Simulation summary

DFT-r2SCAN run on Sr2AgSn2 (space group C2/m) finished: reflectance at a wavelength of 450 nm = 49 %, reflectance at a wavelength of 550 nm = 46 %, reflectance at a wavelength of 633 nm = 45 %, reflectance at a wavelength of 650 nm = 45 %